Relaxed structures from a DFT study of a Si vacancy near the interface of SiO2 on 4H-SiC(1-100)

They can include metastable forms and reference structures, such as a clean host or a free molecule. Learned potentials proposed many of the starting structures, and made any amorphous part.

A periodic cell (C160H8O138Si223, charge +1, net moment 1 μB), relaxed in HSE06:
529
Lattice="12.3112 10.0772 0 -12.3112 10.0772 0 -0.1149 0.7693 25.09" pbc="T T T"
C 7.706 7.08 0.147
Si -4.813 15.246 0.13
Si -4.669 5.173 0.201
C -4.53 7.072 0.216
C -7.702 7.189 0.167
H -9.272 10.004 0.19
H 3.032 9.995 0.194
Si 4.526 15.358 0.188
C 1.479 17.254 0.246
C 1.536 7.158 0.327
Si 1.462 15.365 0.317
C 4.461 4.66 0.418
Si -1.523 5.141 0.372
Si 1.556 5.285 0.36
C -1.541 7.031 0.383
Si -1.617 15.216 0.351
C -1.601 17.11 0.361
Si 6.057 7.877 0.84
C -6.46 14.636 1.016
C -3.13 4.549 1.145
Si -9.26 7.745 1.14
Si -6.139 7.755 1.068
C 6.162 9.741 1.12
Si 3.023 12.87 1.128
C -3.257 14.619 1.106
C 6.084 14.683 1.076
Si -0.012 2.637 1.182
Si -3.112 2.707 1.246
Si 3.022 2.656 1.19
C 0.052 4.526 1.194
C 3.197 4.613 1.197
Si -3.082 7.749 1.216
Si -0.02 7.751 1.227
Si 9.17 7.758 1.177
C -9.27 9.615 1.216
C -6.139 9.639 1.173
C -3.111 9.646 1.194
C -0.063 9.627 1.221
C 3.054 9.641 1.231
C 9.184 9.658 1.178
Si -6.24 12.696 1.157
Si -0.025 12.723 1.162
Si -3.145 12.772 1.217
Si 6.11 12.813 1.168
C -0.046 14.61 1.169
C 3.023 14.758 1.192
Si -0.05 17.824 1.186
C -0.081 19.706 1.206
Si 3.037 7.778 1.264
Si -7.714 10.232 2.049
Si 4.604 10.315 2.026
C -7.76 12.125 2.043
C 1.523 12.168 2.038
C 4.553 12.203 2.007
C -1.56 2.077 2.087
C 1.516 2.062 2.071
Si -10.82 10.237 2.064
Si -4.644 10.252 2.099
Si -1.587 10.262 2.108
Si 1.497 10.277 2.07
Si 7.66 10.288 2.082
Si 10.717 10.256 2.103
C -4.692 12.161 2.067
C -1.583 12.16 2.068
C 7.644 12.183 2.079
C 6.084 7.133 2.741
Si -6.2 5.227 2.892
Si -3.124 5.213 2.93
Si 6.046 5.234 2.862
C -6.163 7.12 2.869
Si -3.171 15.292 2.896
Si -0.048 15.274 2.944
C -3.129 17.186 2.925
C -0.04 17.173 2.943
C 3.047 17.21 2.928
Si -0.018 5.195 2.97
Si 3.077 5.226 2.998
C -3.1 7.107 2.964
C -0.03 7.093 2.975
C 3.034 7.109 2.993
Si 3.036 15.325 2.956
Si -1.571 2.698 3.848
Si 1.507 2.691 3.849
C -4.664 4.599 3.81
C -1.576 4.586 3.824
C 1.524 4.58 3.843
C 4.587 4.583 3.843
Si -7.713 7.739 3.798
Si -4.648 7.734 3.823
Si 7.626 7.741 3.755
Si 4.602 7.758 3.784
C -10.819 9.623 3.836
C -7.719 9.624 3.824
C 1.498 9.631 3.838
C 4.593 9.646 3.799
C 7.653 9.627 3.828
Si -7.741 12.766 3.833
Si -4.675 12.786 3.83
Si -1.583 12.783 3.83
Si 1.505 12.787 3.82
Si 4.567 12.796 3.804
Si 7.653 12.789 3.839
C -4.712 14.678 3.769
C -1.614 14.67 3.797
C 1.496 14.674 3.839
C 4.581 14.683 3.812
Si -1.584 17.804 3.827
Si 1.502 17.811 3.83
Si -1.57 7.732 3.858
Si 1.492 7.743 3.868
C -4.644 9.623 3.853
C -1.578 9.622 3.862
C 10.726 9.616 3.854
Si -0.042 0.175 4.73
C -0.036 2.073 4.723
Si -9.27 10.247 4.713
Si -6.188 10.254 4.72
Si -3.112 10.261 4.74
Si -0.037 10.264 4.732
Si 3.047 10.265 4.704
Si 6.12 10.269 4.706
Si 9.191 10.255 4.729
C -9.272 12.145 4.715
C -6.201 12.148 4.7
C -3.125 12.161 4.709
C -0.041 12.161 4.705
C 3.038 12.16 4.697
C 6.109 12.161 4.689
C 9.197 12.154 4.72
C 7.642 7.121 5.548
Si -4.655 5.227 5.593
Si -1.576 5.224 5.605
Si 1.506 5.223 5.63
Si 4.586 5.227 5.609
C -7.72 7.119 5.581
C -4.648 7.118 5.596
C -1.571 7.114 5.623
C 1.5 7.115 5.634
C 4.598 7.124 5.57
Si -4.675 15.307 5.568
Si -1.593 15.302 5.583
Si 1.493 15.301 5.615
Si 4.581 15.303 5.59
C -1.58 17.191 5.597
C 1.501 17.193 5.609
Si -0.043 2.702 6.494
C -3.109 4.593 6.483
C -0.045 4.592 6.499
C 3.048 4.592 6.504
Si -6.184 7.742 6.48
Si -3.111 7.743 6.499
Si -0.042 7.742 6.521
Si 3.056 7.743 6.489
Si 6.128 7.748 6.467
C -9.272 9.625 6.485
C -6.185 9.629 6.485
C -3.104 9.633 6.505
C -0.037 9.63 6.501
C 3.043 9.63 6.478
C 6.126 9.634 6.474
C 9.201 9.629 6.494
Si -9.275 12.777 6.486
Si -6.191 12.778 6.468
Si -3.114 12.785 6.486
Si -0.047 12.785 6.479
Si 3.034 12.782 6.47
Si 6.118 12.782 6.459
Si 9.203 12.781 6.495
C -6.195 14.666 6.468
C -3.127 14.674 6.462
C -0.06 14.673 6.485
C 3.042 14.672 6.491
C 6.115 14.669 6.464
Si -3.122 17.819 6.469
Si -0.045 17.815 6.498
Si 3.049 17.813 6.487
C -0.041 19.703 6.498
C -7.728 12.151 7.329
C 1.487 12.157 7.349
C 4.581 12.155 7.32
C 7.657 12.157 7.349
C -1.569 2.085 7.397
C 1.489 2.076 7.361
Si -10.814 10.257 7.378
Si -7.729 10.256 7.358
Si -4.645 10.262 7.375
Si -1.568 10.268 7.398
Si 1.501 10.262 7.375
Si 4.585 10.261 7.352
Si 7.665 10.264 7.368
Si 10.74 10.262 7.394
C -4.653 12.155 7.351
C -1.572 12.167 7.387
C -6.173 7.115 8.244
C 6.141 7.117 8.234
Si -6.192 15.303 8.234
Si -3.114 15.306 8.249
Si 6.116 15.301 8.233
C -3.113 17.198 8.248
Si -3.106 5.228 8.264
Si -0.054 5.225 8.287
Si 3.049 5.222 8.291
C -3.106 7.121 8.271
C -0.045 7.117 8.297
C 3.059 7.117 8.271
Si -0.061 15.302 8.272
Si 3.045 15.298 8.279
C -0.048 17.194 8.279
C 3.054 17.192 8.269
Si 1.48 2.696 9.13
C -4.66 4.595 9.091
Si -7.696 7.73 9.142
Si 4.621 7.733 9.139
Si 7.67 7.75 9.143
C -7.72 9.614 9.119
C -4.635 9.633 9.142
C 4.593 9.616 9.114
C 7.677 9.634 9.137
Si -7.723 12.781 9.081
Si -4.653 12.785 9.119
Si 1.478 12.774 9.119
Si 4.587 12.782 9.073
Si 7.658 12.785 9.117
C -4.66 14.672 9.088
C 1.478 14.664 9.138
Si 1.503 17.818 9.149
Si -1.565 2.711 9.186
C -1.588 4.604 9.21
C 1.484 4.587 9.151
C 4.606 4.594 9.164
Si -4.642 7.748 9.152
Si -1.587 7.748 9.189
Si 1.509 7.743 9.155
C -10.818 9.627 9.153
C -1.56 9.637 9.173
C 1.497 9.629 9.151
C 10.75 9.636 9.17
Si -1.567 12.791 9.178
C -1.595 14.682 9.196
C 4.601 14.671 9.16
Si -1.591 17.824 9.172
C -9.264 12.123 9.907
C 3.045 12.124 9.899
C 6.104 12.147 9.946
Si -9.257 10.226 10.005
Si 3.057 10.228 10.001
Si -6.187 10.264 9.989
Si -3.099 10.274 10.043
Si 6.125 10.265 9.985
Si 9.213 10.275 10.042
C -6.206 12.147 9.952
C -3.121 12.156 10.011
C 9.189 12.157 10.013
C -0.021 2.096 10.106
Si -0.027 10.27 10.081
C -0.022 12.174 10.098
Si -0.03 20.346 10.084
Si -4.667 5.235 10.838
Si -4.665 15.313 10.834
Si 1.478 5.235 10.92
C -7.65 7.113 10.924
C -4.635 7.134 10.932
C 1.516 7.126 10.931
C 4.667 7.115 10.921
C 7.679 7.135 10.925
Si 1.473 15.312 10.907
C 1.51 17.202 10.923
Si 4.648 5.221 10.975
Si -1.597 5.257 11.019
C -1.605 7.151 10.993
Si -1.601 15.334 11.005
Si 4.643 15.297 10.972
C -1.608 17.228 10.978
Si -9.279 12.776 11.604
Si 3.03 12.777 11.596
C 3.034 4.588 11.733
C 6.137 9.681 11.749
Si -6.246 12.754 11.704
Si 6.064 12.755 11.698
C 3.027 14.665 11.726
C -3.195 4.565 11.774
Si 3.111 7.698 11.765
Si -6.14 7.806 11.827
Si -0.034 7.761 11.808
Si 6.176 7.808 11.824
C -9.24 9.568 11.783
C 3.074 9.57 11.78
C -6.176 9.68 11.753
C -3.092 9.697 11.831
C 9.221 9.699 11.831
Si -3.104 12.763 11.782
Si 9.205 12.763 11.784
C -6.105 14.627 11.843
C -3.194 14.641 11.768
C 6.203 14.627 11.842
Si -0.039 17.837 11.8
Si 3.104 17.773 11.763
Si -0.017 2.752 11.922
C -0.049 4.649 11.93
Si -3.142 7.821 11.87
C -0.02 9.626 11.877
Si -0.017 12.829 11.914
C -0.053 14.724 11.913
Si -3.14 17.9 11.863
C -0.021 19.702 11.882
C 1.612 2.052 12.647
Si -7.723 10.28 12.64
Si 4.59 10.283 12.636
C 1.612 12.129 12.642
C -7.799 12.17 12.581
C -4.709 12.201 12.624
C 4.51 12.172 12.572
C 7.599 12.202 12.622
C -1.581 2.09 12.706
Si -10.74 10.222 12.684
Si 1.571 10.223 12.678
Si -4.665 10.335 12.661
Si 7.646 10.336 12.658
C -1.579 12.165 12.703
Si -1.55 10.294 12.786
Si 10.763 10.296 12.793
O -3.618 4.942 13.126
O -3.614 15.023 13.119
O 3.29 6.927 13.216
O 3.271 17.002 13.214
O -0.082 7.099 13.307
O -0.092 17.174 13.297
Si 2.994 5.338 13.436
Si 2.979 15.413 13.431
O -5.929 7.511 13.455
O 6.392 7.512 13.451
O -3.345 7.57 13.499
Si -5.152 14.526 13.502
Si 7.152 14.525 13.504
O -3.337 17.649 13.493
Si 0.086 5.508 13.62
Si 0.071 15.58 13.602
H -1.651 2.483 13.729
H -1.647 12.557 13.726
O 2.119 2.533 13.925
O 2.122 12.604 13.921
O -4.995 12.916 13.861
O 7.309 12.914 13.859
H -7.683 9.828 14.045
H 4.63 9.833 14.041
Si -8.553 12.86 14.114
Si 3.761 12.862 14.105
O 1.573 5.257 14.18
O -10.559 9.72 14.213
O -4.704 9.732 14.176
O 1.741 9.712 14.205
O 7.611 9.734 14.172
O 1.555 15.326 14.171
O 4.005 4.406 14.309
Si -4.656 8.107 14.327
Si 7.664 8.109 14.324
O 3.994 14.486 14.302
O -1.482 9.835 14.359
O 10.845 9.857 14.373
O -5.679 5.125 14.837
O -0.885 5.092 14.84
O -5.658 15.209 14.837
O -0.921 15.155 14.801
O -8.128 12.173 15.485
O 4.209 12.177 15.469
O 2.806 7.746 15.745
Si 1.779 9.008 15.654
O 2.828 17.827 15.743
Si 1.797 19.086 15.661
O -4.647 7.837 15.92
O 7.68 7.844 15.918
Si -1.11 9.421 15.885
Si -1.09 19.513 15.898
O 0.254 8.54 15.955
O 0.269 18.624 15.958
Si -0.916 4.692 16.407
O 5.095 6.413 16.444
Si -0.957 14.762 16.369
Si -6.179 15.247 16.361
Si 6.141 15.242 16.37
O -1.229 3.107 16.496
O -7.194 6.418 16.472
O -1.283 13.181 16.472
O -2.335 8.676 16.597
O -2.319 18.765 16.6
O -9.985 10.104 16.744
O 2.312 10.111 16.727
Si -8.289 7.534 16.832
Si 4.013 7.535 16.819
O -0.789 10.704 16.793
O 11.549 10.707 16.826
Si -8.075 12.923 16.916
Si 4.222 12.929 16.902
O -6.779 13.859 16.929
O 5.51 13.874 16.952
O 3.018 3.883 17.149
O -2.122 5.463 17.131
O -7.647 9.03 17.089
O 4.65 9.033 17.07
O 2.975 13.936 17.094
O 0.472 15.006 17.129
O -2.158 15.541 17.095
O 0.506 4.935 17.189
O -4.826 5.245 17.213
Si -3.785 8.356 17.23
Si 8.54 8.369 17.227
O -4.863 15.366 17.238
Si -0.543 2.042 17.498
Si -0.598 12.115 17.474
O 1.011 2.427 17.724
Si -8.678 10.156 17.711
Si 3.622 10.164 17.689
O 0.95 12.506 17.711
Si 1.552 14.005 17.831
Si 1.592 3.931 17.88
O -8.081 11.65 17.922
O 4.216 11.656 17.906
Si -3.479 5.536 18.004
O -4.492 9.64 17.975
O 7.834 9.665 17.956
Si -3.494 15.624 17.998
O 3.303 7.119 18.221
O 3.288 17.197 18.22
O -3.63 7.141 18.325
O -3.616 17.233 18.327
O -1.251 12.206 18.941
O -1.165 2.173 18.976
O -3.421 14.451 19.137
O -3.404 4.388 19.162
O -9.078 9.61 19.185
O 3.222 9.622 19.165
O 1.868 4.315 19.433
O 1.827 14.411 19.368
Si 3.385 8.053 19.54
Si -4.255 10.196 19.511
Si 8.076 10.236 19.486
Si -8.938 8.033 19.555
O 9.646 9.831 19.626
O -2.686 9.77 19.658
O -4.387 11.858 19.782
O 7.949 11.89 19.788
O 4.857 7.827 20.15
O -7.462 7.784 20.151
Si -3.74 13.333 20.298
Si 8.606 13.351 20.326
O -0.563 18.28 20.338
O 2.149 7.654 20.471
O -0.553 8.178 20.477
O -5.268 9.318 20.484
O 7.071 9.347 20.452
Si -1.016 12.261 20.54
O 2.127 17.717 20.477
Si -0.963 2.196 20.579
Si -1.608 9.392 20.797
Si -1.595 19.479 20.75
Si 1.294 4.349 20.937
Si 1.226 14.435 20.864
Si 6.159 8.119 21.048
O 0.209 13.189 21.018
O 0.427 15.843 21.041
O -2.345 2.844 21.104
O 0.272 3.106 21.11
O 0.519 5.762 21.147
Si 0.713 7.377 21.136
Si -6.176 8.074 21.076
O 11.562 10.749 21.096
O -0.768 10.752 21.087
O -2.393 12.903 21.091
Si 0.651 17.448 21.06
O 6.942 6.703 21.223
O -5.351 6.685 21.261
O -4.541 14.262 21.407
O 7.822 14.267 21.453
O 9.713 8.948 21.928
O 2.446 14.237 21.948
O 2.558 4.164 22.028
O -2.614 8.992 21.989
Si -4.527 15.725 22.131
Si -4.489 5.654 22.178
O -3.05 6.432 22.379
O -3.083 16.479 22.358
O -6.807 8.344 22.537
O 5.566 8.435 22.515
O 0.834 7.916 22.642
O 0.637 17.985 22.573
Si -2.911 7.892 23.095
O -9.367 8.965 23.139
Si -2.922 17.95 23.051
O 3.15 8.908 23.465
Si 2.744 14.59 23.497
Si 2.767 4.438 23.601
Si -7.829 8.917 23.622
O 5.036 10.713 23.62
O -4.98 5.48 23.729
Si 4.747 9.102 23.709
O -11.525 10.307 23.71
O -5.073 15.54 23.666
Si 1.412 18.867 23.656
Si 1.551 8.794 23.761
O 0.862 10.286 23.764
O -7.337 10.482 23.75
O 4.09 15.501 23.772
O 1.569 5.454 23.942
O -4.277 8.248 23.943
O 8.014 8.223 23.887
O -1.784 10.923 23.926
O -4.651 10.968 23.882
O 7.681 11.037 23.859
O 10.514 10.952 23.907
O 1.452 15.493 23.913
H -1.668 15.559 24.035
O -1.661 18.176 24.047
H -1.578 5.485 24.055
O -1.623 8.097 24.067
O 4.214 5.25 24.202
Si 6.216 11.336 24.532
Si -0.314 1.033 24.583
O 2.823 3.175 24.629
Si -0.291 11.093 24.591
Si -6.129 11.166 24.565
Si -3.219 11.268 24.615
Si 9.098 11.307 24.615
O 2.859 13.345 24.575
O 6.019 12.93 24.748
O -0.07 2.652 24.793
O -0.079 12.712 24.783
O -6.374 12.776 24.758
O -3.228 12.889 24.815
O 9.122 12.924 24.835
